DFT results

formula  case  method  remark  result
H-terminated GaN(0001)-(2×2) with N adatoms  neutral As atom on N's site, 1.05 nm² surface cell  ωB97M-V//r²SCAN+rVV10  r2SCAN+rVV10 missed its lab check  segregation energy from the sixth atomic layer to an adatom's place (negative if favourable) -3.20 eV; E$_{seg}$ (layer 6 → layer 2), negative if favorable -3.98 eV; energy of the atom in the fourth layer relative to the sixth layer -0.33 eV
clean AlN(000$\bar{1}$)-(2×2) with Al adatoms  neutral Ga atom on Al's site, 1.00 nm² surface cell  RPBE//r²SCAN+rVV10  r2SCAN+rVV10 missed its lab check  segregation energy from the sixth atomic layer to an adatom's place (negative if favourable) -0.54 eV; E$_{seg}$ (layer 6 → layer 2), negative if favorable -0.14 eV; energy of the atom in the fourth layer relative to the sixth layer -0.01 eV
clean GaN(000$\bar{1}$)-(2×2) with Ga adatoms  neutral Zn atom on Ga's site, 1.05 nm² surface cell  rev-vdW-DF2//r²SCAN+rVV10  r2SCAN+rVV10 missed its lab check; may include the trapping of the dopant's carrier; the polar slab has an unscreened field  segregation energy from the sixth atomic layer to an adatom's place (negative if favourable) -1.50 eV; E$_{seg}$ (layer 6 → layer 2), negative if favorable -0.69 eV; energy of the atom in the fourth layer relative to the sixth layer -0.06 eV
clean Ge(111)-(2×2) with adatoms  neutral C atom on Ge's site, 1.66 nm² surface cell  HSE06-D3(BJ)//r²SCAN+rVV10  r2SCAN+rVV10 missed its lab check  segregation energy from the sixth atomic layer to an adatom's place (negative if favourable) 1.37 eV; segregation energy from the sixth atomic layer to the top atomic layer (a site that bears an adatom) (negative if favourable) 0.57 eV; segregation energy from the sixth atomic layer to the top atomic layer (a threefold site) (negative if favourable) -0.15 eV; E$_{seg}$ (layer 6 → layer 2), negative if favorable -0.48 eV; E$_{seg}$ (layer 6 → layer 3), negative if favorable -0.14 eV
H-terminated GaN(0001)-(2×2) with N adatoms  neutral C atom on N's site, 1.05 nm² surface cell  r²SCAN+rVV10  this method missed its lab check; includes a rearrangement of the surface; the polar slab has an unscreened field  segregation energy from the sixth atomic layer to an adatom's place (negative if favourable) -0.87 eV
H-terminated GaN(0001)-(2×2) with N adatoms  neutral S atom on N's site, 1.05 nm² surface cell  HSE06-D3(BJ)//r²SCAN+rVV10  r2SCAN+rVV10 missed its lab check; includes a rearrangement of the surface; may include the trapping of the dopant's carrier; the polar slab has an unscreened field  segregation energy from the sixth atomic layer to an adatom's place (negative if favourable) -2.00 eV; E$_{seg}$ (layer 6 → layer 2), negative if favorable -3.14 eV
clean GaN(000$\bar{1}$)-(2×2) with Ga adatoms  neutral Be atom on Ga's site, 1.05 nm² surface cell  HSE06-D3(BJ)//r²SCAN+rVV10  r2SCAN+rVV10 missed its lab check; its electronic state is in doubt; may include the trapping of the dopant's carrier; the polar slab has an unscreened field  segregation energy from the sixth atomic layer to an adatom's place (negative if favourable) -2.39 eV; E$_{seg}$ (layer 6 → layer 2), negative if favorable -1.74 eV; energy of the atom in the fourth layer relative to the sixth layer -0.84 eV
clean Si(111)-(2×2) with adatoms  neutral In atom on Si's site, 1.54 nm² surface cell  HSE06-D3(BJ)//r²SCAN+rVV10  r2SCAN+rVV10 missed its lab check; the reference has a trapped carrier, so it depends on that one's depth  segregation energy from the sixth atomic layer to an adatom's place (negative if favourable) -1.98 eV; segregation energy from the sixth atomic layer to the top atomic layer (a site that bears an adatom) (negative if favourable) -1.39 eV; segregation energy from the sixth atomic layer to the top atomic layer (a threefold site) (negative if favourable) -0.95 eV; E$_{seg}$ (layer 6 → layer 2), negative if favorable -0.71 eV; E$_{seg}$ (layer 6 → layer 3), negative if favorable -0.52 eV
clean Si(111)-2×2 with adatoms  neutral Ge atom on Si's site, 1.54 nm² cell  rev-vdW-DF2//r²SCAN+rVV10  r2SCAN+rVV10 missed its lab check  segregation energy from the sixth atomic layer to an adatom's place (negative if favourable) -0.41 eV; segregation energy from the sixth atomic layer to the top atomic layer (a site that bears an adatom) (negative if favourable) -0.17 eV; segregation energy from the sixth atomic layer to the top atomic layer (a threefold site) (negative if favourable) -0.35 eV; E$_{seg}$ (layer 6 → layer 2), negative if favorable -0.06 eV; E$_{seg}$ (layer 6 → layer 3), negative if favorable -0.03 eV
clean Si(111)-(2×2) with adatoms  neutral Al atom on Si's site, 1.54 nm² surface cell  r²SCAN+rVV10  this method missed its lab check; the reference has a trapped carrier, so it depends on that one's depth  segregation energy from the sixth atomic layer to an adatom's place (negative if favourable) -1.24 eV; segregation energy from the sixth atomic layer to the top atomic layer (a site that bears an adatom) (negative if favourable) -0.84 eV; segregation energy from the sixth atomic layer to the top atomic layer (a threefold site) (negative if favourable) -0.55 eV; E$_{seg}$ (layer 6 → layer 2), negative if favorable -0.53 eV; E$_{seg}$ (layer 6 → layer 3), negative if favorable -0.34 eV
H-covered AlN(0001)-2×2 with N adatoms  neutral P atom on N's site, 1.00 nm² supercell  rev-vdW-DF2//r²SCAN+rVV10  r2SCAN+rVV10 missed its lab check  segregation energy from the sixth atomic layer to an adatom's place (negative if favourable) -3.43 eV; segregation energy from the sixth atomic layer to the second atomic layer (negative if favourable) -3.71 eV; segregation energy from the sixth atomic layer to the fourth atomic layer (negative if favourable) -0.31 eV
clean GaN(000$\bar{1}$)-(2×2) with Ga adatoms  neutral Si atom on Ga's site, 1.05 nm² surface cell  RPBE//r²SCAN+rVV10  r2SCAN+rVV10 missed its lab check; the polar slab has an unscreened field; the reference has a trapped carrier, so it depends on that one's depth  segregation energy from the sixth atomic layer to an adatom's place (negative if favourable) 1.45 eV; E$_{seg}$ (layer 6 → layer 2), negative if favorable -0.84 eV; energy of the atom in the fourth layer relative to the sixth layer -0.17 eV